First-principles data

When one Ir atom on suspended single-layer 1T-SnS2 with a closest-spaced pair of V_S, one per face (where it lands, in a periodic sheet of 46 atoms) is calculated with r2SCAN+rVV10, the highest occupied eigenvalue aligned to the electrostatic vacuum potential on the atom's side is -5.91 eV and the LUMO energy referenced to vacuum at the atom-bearing face is -5.42 eV.
We ran HSE06+rVV10 on r2SCAN+rVV10 geometries on single Ti atom on unsupported 1H-phase MoSe2 monolayer with a pore left by removing one Mo and its full shell of six Se (where it lands, in a periodic sheet of 74 atoms) and found that its highest occupied eigenvalue aligned to the electrostatic vacuum potential on the atom's side is -5.63 eV and its LUMO energy referenced to vacuum at the atom-bearing face is -5.25 eV.
When free-standing monolayer h-BN with a four-atom hole (one N and its three neighbours) (in a periodic sheet of 68 atoms) is calculated with r2SCAN+rVV10, the highest occupied level relative to vacuum is -5.93 eV and the E_LUMO vs. vacuum is -3.62 eV.
When one Al atom on free-standing monolayer 1H-MoTe2 with one Te vacancy in the upper face (where it lands from above, in a periodic sheet of 62 atoms) is calculated with HSE06+rVV10 on r2SCAN+rVV10 geometries, the highest occupied eigenvalue aligned to the electrostatic vacuum potential on the atom's side is -5.24 eV and the LUMO energy referenced to vacuum at the atom-bearing face is -4.50 eV.